- the reactant complex of the gas-phase ligand exchange RhCl3 + SiH(CH3)3 → RhHCl2 + SiCl(CH3)3, singlet: ωB97X-D3(BJ) (remark: a ground state's spin is unsure) entropy at 298 K and 1 bar relative to the separated reactants -172.4 J/(mol K)
- entrance-channel complex of the gas-phase Hf(CH3O)3(OH) + H2O → Hf(CH3O)2(OH)2 + CH3OH protolysis, in the singlet electronic state: ωB97X-D3(BJ) entropy at 298 K and 1 bar relative to the separated reactants -151.9 J/(mol K), total Hirshfeld charge on the first reactant's atoms -0.16 e
- product complex of the gas-phase abstraction NbH3Cp2 + O → NbH2Cp2 + OH, spin multiplicity 3: ωB97X-D3(BJ) entropy at 298 K and 1 bar relative to the separated reactants -87.9 J/(mol K), total Hirshfeld charge on the first reactant's atoms 0.20 e, net spin population on the first reactant's atoms 1.04
- the reactant complex of the gas-phase protolysis WO2Cl2 + CH3C(O)OH → WO2(CH3C(O)O)Cl + HCl, singlet: ωB97X-D3(BJ) entropy at 298 K and 1 bar relative to the separated reactants -171.6 J/(mol K), O-H distance (additional bond between the two reactants) 1.62 Å, O-H Mayer bond order (additional bond between the two reactants) 0.12, total Hirshfeld charge on the first reactant's atoms -0.21 e